DFT results

| Formula | Case | Functional | Remark | Initial-state O 1s binding-energy shift (relative to its element's mean in the defect-free film) [eV] | Initial-state O 1s binding-energy shift (relative to the same atom without the defect) [eV] |
|---|---|---|---|---|---|
| amorphous gallium-zinc oxide (2:1 Ga:Zn) | O atom (bonded to 1 Ga and 2 Zn; 3.18 Å from the defect) at an O vacancy holding two H (charge +2; as one H on metal and a hydroxyl; the missing O was bonded to 2 Ga and 1 Zn; nearest metals Zn at 1.7 Å, Ga at 1.8 Å, Ga at 3.1 Å, Ga at 3.3 Å and Ga at 3.3 Å) | r²SCAN | not checked against measurements; a learned potential made the glass; includes a lasting rearrangement of the glass; without the cell's charged background, about 0.2 eV higher per unit of positive charge; with the core hole its sign may differ | -0.62 | 0.02 |
| a-In–Ga–Zn–O with cation ratio In:Ga:Zn = 1:3:6 | O atom (bonded to 1 Ga and 3 Zn; 3.21 Å from the defect) at an O vacancy (charge 0; the missing O was bonded to 1 Ga and 3 Zn; nearest metals Ga at 1.6 Å, Zn at 1.6 Å, Zn at 2.1 Å, Zn at 2.4 Å and Ga at 3.4 Å) | r²SCAN | not checked against measurements; a learned potential made the glass; with the core hole its sign may differ | 0.59 | -0.09 |
| a-In–Ga–Zn–O with cation ratio In:Ga:Zn = 3:1:1 | O atom (bonded to 2 In and 1 Ga; 3.23 Å from the defect) at an O vacancy with one H 3.6 Å away (charge -1; as H on metal; the missing O was bonded to 3 In; the metals nearest to the vacant site are Ga at 1.7 Å, In at 1.7 Å, In at 2.3 Å, In at 3.1 Å and In at 3.1 Å) | r²SCAN | not checked against measurements; a learned potential made the glass; it may ionize in a larger cell; metals trap two of the electrons, and in HSE06 such forms are almost never as stable as charge +1; without the cell's charged background, about 0.2 eV higher per unit of positive charge; with the core hole its sign may differ | -0.21 | -0.09 |
| amorphous InGaZnO4 of low density (5.24 g/cm³) | O atom (bonded to 1 In, 1 Ga and 1 Zn; 2.86 Å from the defect) at an O vacancy with one H 4.2 Å away (charge -1; as H on metal; the missing O was bonded to 2 In and 1 Zn; the metals nearest to the vacant site are In at 1.6 Å, In at 1.8 Å, Zn at 2.2 Å, Zn at 2.6 Å and In at 3.4 Å) | r²SCAN | not checked against measurements; a learned potential made the glass; metals trap two of the electrons, and in HSE06 such forms are almost never as stable as charge +1; without the cell's charged background, about 0.2 eV higher per unit of positive charge; with the core hole its sign may differ | -0.31 | -0.03 |
| a-In–Ga–Zn–O with cation ratio In:Ga:Zn = 1:2:1 | O atom (bonded to 1 In and 2 Ga; 3.44 Å from the defect) at an O vacancy holding one H (charge -1; as H on metal; the missing O was bonded to 1 In, 1 Ga and 1 Zn; nearest metals Zn at 1.7 Å, Ga at 1.9 Å, In at 2.6 Å, Ga at 3.0 Å and Ga at 3.4 Å) | r²SCAN | not checked against measurements; a learned potential made the glass; it may ionize in a larger cell; metals trap two of the electrons, and in HSE06 such forms are almost never as stable as charge +1; without the cell's charged background, about 0.2 eV higher per unit of positive charge; with the core hole its sign may differ | 0.03 | 0.03 |
| a-In–Ga–Zn–O with cation ratio In:Ga:Zn = 2:3:1 | O atom (bonded to 1 In and 2 Ga; 2.82 Å from the defect) at an O vacancy with one H 3.4 Å away (charge -1; as H on metal; the missing O was bonded to 2 In, 1 Ga and 1 Zn; the metals nearest to the vacant site are In at 1.5 Å, In at 1.8 Å, In at 2.6 Å, In at 2.8 Å and Ga at 3.4 Å) | r²SCAN | not checked against measurements; a learned potential made the glass; metals trap two of the electrons, and in HSE06 such forms are almost never as stable as charge +1; without the cell's charged background, about 0.2 eV higher per unit of positive charge; with the core hole its sign may differ | 0.08 | 0.12 |
| a-In–Ga–Zn–O with cation ratio In:Ga:Zn = 1:1:2 | O atom (neighbours Ga at 1.88 Å (which has 4 O), Zn at 1.99 Å (4 O), Zn at 2.01 Å (4 O), Zn at 2.02 Å (4 O); 2.99 Å from the defect) at an O vacancy holding one H (charge +1; as H on metal; the missing O was bonded to 2 Ga and 1 Zn; nearest metals Ga at 1.8 Å, Zn at 2.2 Å, Ga at 2.9 Å, Zn at 3.1 Å and Zn at 3.2 Å) | r²SCAN | not checked against measurements; a learned potential made the glass; includes a lasting rearrangement of the glass; without the cell's charged background, about 0.2 eV higher per unit of positive charge; with the core hole its sign may differ | 1.00 | 0.43 |
| amorphous indium-zinc oxide (1:5 In:Zn) | O atom (bonded to 1 In and 3 Zn; 3.12 Å from the defect) at two interstitial H from a split H2 (charge 0; as one H on metal and a hydroxyl; the metals nearest to either H are Zn at 1.6 Å, Zn at 2.4 Å, Zn at 2.5 Å, In at 2.6 Å and In at 2.7 Å) | r²SCAN | not checked against measurements; a learned potential made the glass; includes a lasting rearrangement of the glass; with the core hole its sign may differ | -0.52 | -0.47 |
| a-In–Ga–Zn–O with cation ratio In:Ga:Zn = 1:4:1 | O atom (bonded to 3 Ga; 2.79 Å from the defect) at an O vacancy (charge +2; the missing O was bonded to 1 In and 2 Ga; nearest metals Ga at 2.6 Å, In at 2.6 Å, Ga at 2.8 Å, Ga at 3.0 Å and Ga at 3.2 Å) | r²SCAN | not checked against measurements; a learned potential made the glass; without the cell's charged background, about 0.2 eV higher per unit of positive charge; with the core hole its sign may differ | -0.40 | 0.25 |
| a-In–Ga–Zn–O with cation ratio In:Ga:Zn = 5:1:6 | O atom (bonded to 1 In and 2 Zn; 3.20 Å from the defect) at an O vacancy with one H 3.7 Å away (charge -1; as H on metal; the missing O was bonded to 2 In and 2 Zn; the metals nearest to the vacant site are Zn at 1.8 Å, In at 2.0 Å, Zn at 2.3 Å, In at 2.7 Å and In at 3.4 Å) | r²SCAN | not checked against measurements; a learned potential made the glass; it may ionize in a larger cell; metals trap two of the electrons, and in HSE06 such forms are almost never as stable as charge +1; without the cell's charged background, about 0.2 eV higher per unit of positive charge; with the core hole its sign may differ | 0.30 | 0.02 |
| amorphous indium-gallium oxide (1:1 In:Ga) | O atom (bonded to 3 In and 1 Ga; 3.41 Å from the defect) at an O vacancy holding two H (charge +2; as one H on metal and a hydroxyl; the missing O was bonded to 2 In and 2 Ga; nearest metals Ga at 2.0 Å, In at 2.3 Å, Ga at 2.3 Å, In at 3.0 Å and In at 3.3 Å) | r²SCAN | not checked against measurements; a learned potential made the glass; without the cell's charged background, about 0.2 eV higher per unit of positive charge; with the core hole its sign may differ | -0.01 | 0.11 |
| a-In–Ga–Zn–O with cation ratio In:Ga:Zn = 10:1:1 | O atom (bonded to 2 In and 1 Zn; to 3 In and 1 Zn without the defect; 3.30 Å from the defect) at an O vacancy (charge +2; the missing O was bonded to 2 In and 1 Zn; nearest metals Zn at 1.7 Å, In at 2.5 Å, In at 2.6 Å, In at 3.4 Å and In at 3.5 Å) | r²SCAN | not checked against measurements; a learned potential made the glass; without the cell's charged background, about 0.2 eV higher per unit of positive charge; with the core hole its sign may differ | -0.17 | -0.62 |
| a-In–Ga–Zn–O with cation ratio In:Ga:Zn = 1:1:4 | O atom (bonded to 1 In, 1 Ga and 1 Zn; 3.00 Å from the defect) at an O vacancy (charge +2; the missing O was bonded to 1 Ga and 3 Zn; nearest metals Ga at 1.8 Å, Zn at 2.0 Å, Zn at 2.3 Å, Zn at 2.5 Å and Ga at 2.9 Å) | r²SCAN | not checked against measurements; a learned potential made the glass; without the cell's charged background, about 0.2 eV higher per unit of positive charge; with the core hole its sign may differ | 0.17 | 0.77 |
| amorphous indium-zinc oxide (1:1 In:Zn) | O atom (bonded to 3 In; to 4 In without the defect; 3.43 Å from the defect) at interstitial H (charge -1; as a hydroxyl; nearest metals In at 2.5 Å, In at 2.5 Å, In at 2.7 Å, Zn at 2.8 Å and In at 2.9 Å) | r²SCAN | not checked against measurements; a learned potential made the glass; it may ionize in a larger cell; metals trap two of the electrons, and in HSE06 such forms are almost never as stable as charge +1; without the cell's charged background, about 0.2 eV higher per unit of positive charge; with the core hole its sign may differ | -0.60 | -0.17 |
| amorphous In-Ga-Zn oxide (In:Ga:Zn = 3:2:1) | O atom (bonded to 1 In and 2 Ga; 2.99 Å from the defect) at an O vacancy with two H 2.1 and 4.1 Å away (charge +2; as one H on metal and a hydroxyl; the missing O was bonded to 1 In and 2 Ga; the metals nearest to the vacant site are Ga at 2.4 Å, In at 2.5 Å, Ga at 2.6 Å, In at 3.2 Å and In at 3.3 Å) | r²SCAN | not checked against measurements; a learned potential made the glass; without the cell's charged background, about 0.2 eV higher per unit of positive charge; with the core hole its sign may differ | 0.15 | 0.17 |
| amorphous In-Ga-Zn oxide (In:Ga:Zn = 4:1:1) | O atom (bonded to 3 In and 1 Zn; 3.55 Å from the defect) at an O vacancy (charge +2; the missing O was bonded to 2 In and 1 Ga; nearest metals In at 2.0 Å, Ga at 2.1 Å, In at 2.7 Å, Zn at 3.1 Å and Ga at 3.1 Å) | r²SCAN | not checked against measurements; a learned potential made the glass; without the cell's charged background, about 0.2 eV higher per unit of positive charge; with the core hole its sign may differ | 0.88 | -0.06 |
| amorphous gallium-zinc oxide (1:2 Ga:Zn) | O atom (bonded to 1 Ga and 3 Zn; 2.97 Å from the defect) at an O vacancy (charge +2; the missing O was bonded to 2 Ga and 2 Zn; nearest metals Zn at 2.1 Å, Ga at 2.2 Å, Ga at 2.5 Å, Zn at 2.6 Å and Zn at 3.1 Å) | r²SCAN | not checked against measurements; a learned potential made the glass; includes a lasting rearrangement of the glass; without the cell's charged background, about 0.2 eV higher per unit of positive charge; with the core hole its sign may differ | 0.15 | -0.04 |
| amorphous gallium-zinc oxide (1:5 Ga:Zn) | O atom (bonded to 4 Zn; 2.82 Å from the defect) at an O vacancy (charge +2; the missing O was bonded to 4 Zn; nearest metals Zn at 1.6 Å, Zn at 1.9 Å, Zn at 2.2 Å, Zn at 2.5 Å and Zn at 3.1 Å) | r²SCAN | not checked against measurements; a learned potential made the glass; includes a lasting rearrangement of the glass; without the cell's charged background, about 0.2 eV higher per unit of positive charge; with the core hole its sign may differ | 0.39 | 0.19 |
| amorphous indium-gallium oxide (1:5 In:Ga) | O atom (bonded to 2 In and 1 Ga; 3.44 Å from the defect) at interstitial H (charge +1; as a hydroxyl; nearest metals Ga at 2.5 Å, Ga at 2.6 Å, In at 2.8 Å, Ga at 2.8 Å and In at 2.9 Å) | r²SCAN | not checked against measurements; a learned potential made the glass; without the cell's charged background, about 0.2 eV higher per unit of positive charge; with the core hole its sign may differ | -0.34 | 0.33 |
| amorphous indium-zinc oxide (2:1 In:Zn) | O atom (bonded to 2 In and 2 Zn; to 3 In and 1 Zn without the defect; 1.80 Å from the defect) at an O vacancy (charge 0; the missing O was bonded to 1 In and 3 Zn; nearest metals Zn at 1.9 Å, In at 2.2 Å, Zn at 2.3 Å, Zn at 2.3 Å and In at 3.3 Å) | r²SCAN | not checked against measurements; a learned potential made the glass; includes a lasting rearrangement of the glass; with the core hole its sign may differ | 0.39 | 0.16 |
| a-In–Ga–Zn–O with cation ratio In:Ga:Zn = 2:1:3 | O atom (bonded to 3 In; 2.67 Å from the defect) at interstitial H (charge -1; as H on metal; nearest metals In at 1.9 Å, In at 2.0 Å, In at 3.0 Å, Zn at 3.5 Å and Zn at 3.6 Å) | r²SCAN | not checked against measurements; a learned potential made the glass; usually not the lowest form at this charge; includes a lasting rearrangement of the glass; without the cell's charged background, about 0.2 eV higher per unit of positive charge; with the core hole its sign may differ | -0.52 | -0.33 |
| amorphous indium-gallium oxide (2:1 In:Ga) | O atom (bonded to 3 In and 1 Ga; 2.41 Å from the defect) at an O vacancy holding two H (charge 0; as two H on metals; the missing O was bonded to 1 In and 2 Ga; nearest metals Ga at 2.0 Å, Ga at 2.1 Å, In at 2.4 Å, In at 2.9 Å and Ga at 3.6 Å) | r²SCAN | not checked against measurements; a learned potential made the glass; with the core hole its sign may differ | 0.33 | -0.26 |
| a-In–Ga–Zn–O with cation ratio In:Ga:Zn = 2:1:1 | O atom (bonded to 2 In, 1 Ga and 1 Zn; 3.25 Å from the defect) at an O vacancy with one H 3.4 Å away (charge -1; as H on metal; the missing O was bonded to 3 In and 1 Zn; the metals nearest to the vacant site are Ga at 1.6 Å, In at 1.7 Å, In at 2.4 Å, Zn at 3.0 Å and In at 3.6 Å) | r²SCAN | not checked against measurements; a learned potential made the glass; metals trap two of the electrons, and in HSE06 such forms are almost never as stable as charge +1; without the cell's charged background, about 0.2 eV higher per unit of positive charge; with the core hole its sign may differ | -0.05 | -0.15 |
| amorphous In-Ga-Zn oxide (In:Ga:Zn = 3:1:2) | O atom (bonded to 3 In and 1 Ga; 2.99 Å from the defect) at an O vacancy with one H 2.0 Å away (charge -1; as H on metal; the missing O was bonded to 3 In; the metals nearest to the vacant site are In at 1.7 Å, In at 1.7 Å, In at 2.2 Å, Ga at 3.6 Å and Ga at 3.6 Å) | r²SCAN | not checked against measurements; a learned potential made the glass; metals trap two of the electrons, and in HSE06 such forms are almost never as stable as charge +1; without the cell's charged background, about 0.2 eV higher per unit of positive charge; with the core hole its sign may differ | 0.63 | 0.06 |